DFT results

DFT-HSE06 predicts that the (010) facet of monoclinic GaAgCa₂N (P2₁/m, No. 11) (5.4 Å film) has a work function Φ of 2.9 eV.